Computed values

In₄BP₅ in I4̄m2 by GFN1-xTB (tight binding) → C44 21.87 GPa, Poisson's ratio from the Hill-averaged bulk and shear moduli 0.368, Vickers hardness (empirical model) 3.394 GPa, speed of sound (longitudinal, polycrystalline) 4.941 km/s, transverse sound velocity v_t of the polycrystalline aggregate 2.255 km/s, Debye temperature (elastic) 264.2 K